Simulation summary

Calculations on the band of the O-H stretch of hydrogen-bonded OH bonded to Si (mixed with the O-H stretch of weakly hydrogen-bonded OH bonded to Hf and Si; one mode per cell) at the reacting site after the step O-HfCl3* + Me2NNH2 → O-HfCl2(NHNMe2)* + HCl (earlier: HfCl4 binds at O-H and loses Cl as HCl) on α-cristobalite SiO2(101) with a single-silanol density of 4.9 nm⁻² (in-plane cell area of 1.6 nm²) with r2SCAN+rVV10 (remark: such values missed their lab check in r2SCAN+rVV10; the product may have lower forms) yield a vibrational frequency in the harmonic approximation of 3658 cm^-1 and a harmonic wavenumber with deuterium substituted for hydrogen of 2665 cm^-1.
With rev-vdW-DF2, we obtain for the band of the antisymmetric deformation of CH3 bonded to Si (6 modes per cell) at the reacting site after the step N-H* + SiMe3(NMe2) → N-SiMe3* + HNMe2 on amorphous Si3N4 with 4.3 NH2 and 4.3 NH per nm² (1.2 nm² cell) (remark: such values missed their lab check in r2SCAN+rVV10; one small patch, and a learned potential made the glass; the product may have lower forms) an intensity-weighted ⟨ν̃_harm⟩ of 1409 cm^-1.
With rev-vdW-DF2, we obtain for the band of the Si-H stretch of SiH bonded to Ge and two Si (one mode per cell) beside the reacting site before the step SiH2Cl2(g) → SiHCl2* + H* (at two bonded surface atoms (bare Ge and bare Ge)) on otherwise hydrogen-terminated Si(110) surface (in-plane cell area of 1.3 nm²) a vibrational frequency in the harmonic approximation of 2049 cm^-1.
With PBEsol at r2SCAN's lattice, we obtain for a Si atom occupying a Hf lattice site paired with a W atom occupying a Hf lattice site (SiHf–WHf) in m-hafnium(IV) oxide (charge 0, C1 symmetry, local vibrational mode: the highest of 2, mainly a stretch of O-Si) (remark: its lab check passed, but had no case like this) a vibrational frequency in the harmonic approximation of 897 cm^-1.
With r2SCAN+rVV10, we obtain for the band of the symmetric Mo-C stretch of C bonded to three Mo, O and W (mixed with the symmetric Mo-O stretch of O bonded to C and three Mo; the lower in wavenumber of 2 such; one mode per cell) at the reacting site after the step W(CO)6 → W(CO)5* + CO* on bare Mo(110) (1.1 nm² cell) (remark: such values missed their lab check in r2SCAN+rVV10; the product may have lower forms) a vibrational frequency in the harmonic approximation of 305 cm^-1.
With DFT (PBEsol), we obtain for the band of the bend of OH bonded to two Al (the highest in wavenumber of 3 such; 3 modes per cell) at the reacting site before the step O-H* + Si(nPr)Cl3 → O-Si(nPr)Cl2* + HCl on hydroxylated α-Al2O3(0001), with 15.3 bridging OH per nm² (1.4 nm² cell) (remark: such values missed their lab check in r2SCAN+rVV10) an intensity-weighted ⟨ν̃_harm⟩ of 899 cm^-1.
Calculations on a B atom occupying a Si lattice site paired with a B atom occupying a Si lattice site (BSi–BSi) in 3C-carborundum (3C polytype, charge -1, Cs symmetry, local vibrational mode: the 3rd highest of 4, mostly of atoms other than the defect's B and B, in a phonon gap) with RPBE at r2SCAN's lattice (remark: its lab check passed, but had no case like this) yield a vibrational frequency in the harmonic approximation of 706 cm^-1.
Calculations on the band of the antisymmetric C-H stretch of CH3 bonded to N (the lower in wavenumber of 2 such; 8 modes per cell) at the reacting site after the step O-H* + Hf(NMe2)4 → O-Hf(NMe2)3* + HNMe2 on Si0.5Ge0.5(100) surface with OH on the dimer Si and H on the dimer Ge, in a zigzag pattern along each row (in-plane cell area of 1.2 nm²) with DFT (PBEsol) (remark: one random arrangement of the alloy; the product may have lower forms) yield an intensity-weighted ⟨ν̃_harm⟩ of 2919 cm^-1.
With r2SCAN meta-GGA, we obtain for a P atom occupying a Te lattice site (PTe) in zinc telluride (charge -1, Td symmetry, local vibrational mode: the 2nd highest of 2, mostly of atoms other than the defect's P) (remark: may lie within the host's longitudinal optical band) a vibrational frequency in the harmonic approximation of 210 cm^-1 and a harmonic vibrational frequency (64-site supercell, single k-point) of 210 cm^-1.
Calculations on the band of the C-H stretch of CH2 bonded to two C (the highest in wavenumber of 3 such; 2 modes per cell) at the reacting site after the step Ru(EtCp)2 → C14H17Ru* + H* (Ru(EtCp)2 dissociates at a C-H bond of an ethyl's CH3) on Ir(111) with fcc-site O at one-quarter-monolayer coverage in a (2×2) arrangement (in-plane cell area of 1.0 nm²) with r2SCAN+rVV10 (remark: such values missed their lab check in r2SCAN+rVV10; the product may have lower forms) yield an intensity-weighted ⟨ν̃_harm⟩ of 3004 cm^-1, an anharmonic wavenumber ν̃_anh (Morse approximation) of 2838 cm^-1 and a harmonic wavenumber with deuterium substituted for hydrogen of 2209 cm^-1.
With r2SCAN+rVV10, we obtain for the band of the antisymmetric C-H stretch of CH2 bonded to C and three Ru (one mode per cell) at the reacting site before the step ZnEt* → Zn* + Et* (earlier: ZnEt2 dissociates at its bond to Et) on uncovered (0001) face of ruthenium (in-plane cell area of 1.0 nm²) (remark: such values missed their lab check in r2SCAN+rVV10) a vibrational frequency in the harmonic approximation of 2398 cm^-1 and a harmonic wavenumber with deuterium substituted for hydrogen of 1769 cm^-1.
With PBEsol at r2SCAN's lattice, we obtain for an O atom occupying an As lattice site paired with a Si atom occupying a Ga lattice site (OAs–SiGa) in gallium monoarsenide (charge +2, Cs symmetry, local vibrational mode: the 3rd highest of 4) a harmonic vibrational frequency (64-site supercell, single k-point) of 385 cm^-1.
With PBEsol at r2SCAN's lattice, we obtain for a Li atom occupying a Ga lattice site paired with a Si atom occupying a Ga lattice site (LiGa–SiGa) in beta-gallium sesquioxide [C2/m, no. 12] (charge 0, at a 4-fold site of Ga, C1 symmetry, local vibrational mode: the 2nd highest of 3, mainly a stretch of O-Si) (remark: its lab check passed, but had no case like this) a vibrational frequency in the harmonic approximation of 834 cm^-1.
With HSE06 at r2SCAN's lattice, we obtain for B on Be's site next to B on Be's site in wurtzite BeO [P63mc] (charge 0, C1 symmetry, local vibrational mode: the highest of 2, mainly a stretch of O-B) (remark: its lab check passed, but had no case like this) a vibrational frequency in the harmonic approximation of 1215 cm^-1.
Calculations on interstitial C next to interstitial C in C [Fd-3m] (charge -1, C1 symmetry, local vibrational mode: the 6th highest of 9 found about its light atoms) with r2SCAN meta-GGA yield a vibrational frequency in the harmonic approximation of 1459 cm^-1 and a wavenumber ν̃ in the harmonic approximation with both defect C atoms labelled with C-13 instead of C-12 of 1456 cm^-1.
Calculations on the band of the bend of OH bonded to In and Zr (the 3rd highest in wavenumber of 3 such; one mode per cell) at the reacting site after the step O-ZrCl3* + H2O → O-ZrCl2(OH)* + HCl (earlier: ZrCl4 binds at O-H and loses Cl as HCl) on a-InGaZnO4 (6.9 OH/nm²) (in-plane cell area of 1.2 nm²) with DFT (PBEsol) (remark: such values missed their lab check in r2SCAN+rVV10; one small patch, and a learned potential made the glass; other bonds also changed, which the equation doesn't show; the product may have lower forms) yield a vibrational frequency in the harmonic approximation of 755 cm^-1.